DFT results

r2SCAN predicts that the V_C–S complex in TaC [Fm-3m] (6 Ta and 12 C around S, counting C vacancy formation relative to pure C, S supplied by H2S with loss of H2) (remark: not checked against measurements) has a solution energy (without zero-point energy) of 1.85 eV and a solution energy (with zero-point energy) of 1.78 eV.

PBEsol on HSE06 geometries predicts that a Pd atom occupying a Si lattice site (Pd_Si) in zinc-blende Si0.5Ge0.5 [F-43m] (an ordered alloy, charge -1, spin 1/2, about C1 symmetry, nucleus: Si with 4 Ge at 2.40 to 2.41 Å, 3.79 Å from the atom with the most spin) (remark: not the lowest state that a search found; the ground state is unsure; sensitive to the k-mesh; rough, as it's sensitive to the k-mesh; the isotropic part lacks core polarization) has an isotropic ²⁹Si hyperfine coupling a of -10.8 MHz and an axial ²⁹Si hyperfine coupling b (A∥ = a + 2b) of -1.89 MHz.

HSE06 ΔSCF on r2SCAN+rVV10 geometries gives an F atom (bonded to 2 Zn of the surface; one of 3 alike) of reacted NF3 (split into NO (with O from the slab, with no bond to the surface) and 3 × F (on Zn)) on fluorinated wurtzite ZnO(10-10) (F coverage 11.9 nm⁻²) (coverage 0.75 × 10¹⁴ cm⁻²) (remark: its lab check passed, but had no case like this; the surface is metastable, as it has a lower form; other products may be lower) a core-level F 1s binding energy (from the vacuum level of the adsorbate-free surface, calibrated to one measured line) of 691.49 eV.

rev-vdW-DF2 gives SiClI2(a) → SiClI(a) + I(a) on the Si-terminated (110) face of Mo5Si3 (remark: not checked against measurements) a reaction energy (each species adsorbed separately) of -0.96 eV.

optB88-vdW//rev-vdW-DF2 gives HCOO adsorbed on Ir(211) precovered with 1.6 hfac per nm² (1.82 nm² cell, hfac: hexafluoroacetylacetonate) (remark: the same calculation in rev-vdW-DF2 missed its lab check on clean surfaces; the clean surface's cell may differ in width) a change in adsorption energy from the clean surface (positive if weaker) of 0.00 eV.

r2SCAN predicts that Cu substituting for Ti at the Σ5 (310)[001] symmetric tilt grain boundary in rock-salt TiN (substituting for Ti 0.1 Å from the boundary plane, one solute atom per 0.57 nm²) (remark: not checked against measurements; the solute relaxes over 1 Å off that site) has a segregation energy from a substitutional site in bulk TiN (negative if bound) of -0.31 eV.

DD-PBE0 predicts that O-site vacancy in 14:1 In:W amorphous oxide (cation atomic ratio) (site average) (remark: a learned potential made the glass; not checked against measurements; single trapped electrons weren't searched, and may be lower in hybrids; some of its traps are shallow in r2SCAN, and may ionise in a larger cell; leaves out sites that trap nothing; at some sites another trap is over 1 eV lower) has a transition level below conduction band (+2/0) of -0.35 eV, a transition level below conduction band (+2/0, after any downhill hop at each charge) of -0.47 eV and a transition level below conduction band (+2/0, with both charges kept at one site) of 0.04 eV.

PBEsol on r2SCAN geometries predicts that a Zn atom occupying an Au lattice site (Zn_Au) in AuAl2 [Fm-3m] (remark: not checked against measurements) has a solution energy (against bulk Zn and bulk Au) of 1.48 eV.

HSE06 on r2SCAN geometries gives interstitial Co in the core of the full 60° dislocation of Si [Fd-3m] (Burgers vector 1/2⟨110⟩, line along ⟨110⟩, glide plane (111), core structure: glide set, with a 5/7 ring and its core atoms paired along the line, one defect per 15.4 Å of line) (remark: the same calculation in r2SCAN missed its lab check) a binding energy to the dislocation (positive if they attract, Fermi level 0.23 eV above the valence band) of 0.22 eV and a binding energy to the dislocation (positive if they attract, Fermi level 0.73 eV above the valence band) of 0.22 eV.

TASK on r2SCAN geometries gives C-doped GaP (F-43m, 7.7×10²⁰ cm⁻³, 3.12% of Ga sites substituted) (periodically repeated neutral dopants, lattice constants fixed at the undoped r2SCAN values, no SOC) (remark: not checked against measurements; the conduction band edge is ill-defined) a shift on doping of the lowest level into which the conduction band edge splits (majority spin) of -0.144 eV, a spectral weight of the lowest level into which the conduction band edge splits (majority spin) of 38 %, a shift on doping of the second-lowest level into which the conduction band edge splits (majority spin) of 0.034 eV, a spectral weight of the second-lowest level into which the conduction band edge splits (majority spin) of 42 %, a shift on doping of the third-lowest level into which the conduction band edge splits (majority spin) of 0.509 eV and a spectral weight of the third-lowest level into which the conduction band edge splits (majority spin) of 8 %.

harmonic transition-state theory on optB88-vdW//rev-vdW-DF2 predicts that the reaction MoCp2Cl2* → MoCp2Cl* + Cl* on Mo(110) precovered with 14.3 Zn per nm² (1.75 nm² cell) (remark: the same calculation in rev-vdW-DF2 missed its lab check on clean surfaces' barriers; may be too fast, as any rise to the separated fragments isn't counted) has a log10 of the forward rate constant in s⁻¹ (200 °C) of 12.0, a log10 of the forward rate constant in s⁻¹ (300 °C) of 12.2, a log10 of the forward rate constant in s⁻¹ (400 °C) of 12.3 and a log10 of the reaction probability per collision from the gas (300 °C) of 0.0.

B3LYP-D4/C-PCM predicts that TS2 for Si–N bond cleavage in Si(NH2)3–NH2 (silicon nitride cluster model) by HF2⁻ in water (4 further explicit waters, etchant at 1 mol/L, associative path; at this point: Si-N breaks) has a Si-N distance (bond to the leaving group) of 2.565 Å and a magnitude of the imaginary frequency of 98 cm-1.

r2SCAN+rVV10 predicts that the etch step (*Ge)GeCl3 → *GeCl + GeCl2(g) (GeCl2 leaving; once the site has reacted with 2 HCl) on dimerized Ge(100)-(2×1) with one terminal Ge-H bond per dimer atom (1.28 nm² slab model) (remark: its k-points omit Γ, so the gap may be too wide) has a highest occupied level of the slab (before the step, relative to vacuum) of -5.47 eV and a lowest unoccupied level of the slab (before the step, relative to vacuum) of -4.01 eV.

r2SCAN+rVV10 predicts that a zero-bias junction of w-Al0.86B0.14N(0001) with Si-terminated NiSi2(111) on both sides (thickness 8 cation planes, zigzag-ordered alloy, fluorite-type NiSi2 electrode strained to the film, abrupt single-domain model) (remark: not checked against measurements) has a lower principal strain of the electrode to fit the film (positive if tensile) of 5.4 % and a higher principal strain of the electrode to fit the film (positive if tensile) of 5.8 %.

r2SCAN gives a Ga atom (bonded to 4 O; 2.81 Å from the defect) at an O vacancy holding one H (charge +1; as H on metal; the missing O was bonded to 2 In and 1 Ga; nearest metals In at 1.9 Å, In at 2.1 Å, Ga at 2.8 Å, Zn at 3.3 Å and Ga at 3.4 Å) in amorphous In-Ga-Zn oxide (In:Ga:Zn = 1:3:2) (remark: such values missed their lab check; a learned potential made the glass) a quadrupole coupling C_Q of ⁷¹Ga of 27.7 MHz and a field-gradient asymmetry η of 0.58.

HSE06 gives a Mn–As defect pair (Mn_Ga–As_N) in wurtzite GaN [P63mc] (charge +2, spin 1, about C3v symmetry, nucleus: Ga with 4 N at 1.94 to 1.98 Å, 4.75 Å from the atom with the most spin) (remark: the isotropic part lacks core polarization) a principal ⁶⁹Ga hyperfine value (smallest in size) of 2.09 MHz, a principal ⁶⁹Ga hyperfine value (middle in size) of 2.09 MHz and a principal ⁶⁹Ga hyperfine value (largest in size) of 3.68 MHz.